* a-InGaZnO4 (low density, 5.53 g/cc), Ga atom (neighbours O at 1.78, 1.86 and 1.89 Å; nearest metal In at 2.89 Å; 1.71 Å from the defect) with the most spin in its sphere at an O vacancy (charge +1; the missing O was bonded to 1 In and 2 Ga; nearest metals Ga at 1.7 Å, In at 1.8 Å, Ga at 2.5 Å, Zn at 3.4 Å and In at 3.4 Å): HSE06 on r2SCAN geometries (remark: a learned potential made the glass; this form is never the stable one in HSE06) net s spin on the atom (in its PAW sphere) 0.063 electrons, net p spin on the atom (in its PAW sphere) 0.089 electrons, net d spin on the atom (in its PAW sphere) 0.015 electrons